Calculated properties

compound, symmetry, method, result
monoclinic SrFe3O(PO4)3, P2_1/m, r²SCAN+U, percent change of axes for 1 percent of volume (a) 0.62; percent change of axes for 1 percent of volume (b) 0.15; percent change of axes for 1 percent of volume (c) 0.19
alpha-cristobalite GeO2, P41212, r2SCAN meta-GGA, percent change of axes for 1 percent of volume (a) 0.34; percent change of axes for 1 percent of volume (c) 0.32
orthorhombic titanium platinum silicide TiPtSi, Pnma, r2SCAN meta-GGA, percent change of axes for 1 percent of volume (a) 0.39; percent change of axes for 1 percent of volume (b) 0.34; percent change of axes for 1 percent of volume (c) 0.27
tetragonal LiReO2F4, P-42_1m, r²SCAN+rVV10, percent change of axes for 1 percent of volume (a) 0.29; percent change of axes for 1 percent of volume (c) 0.41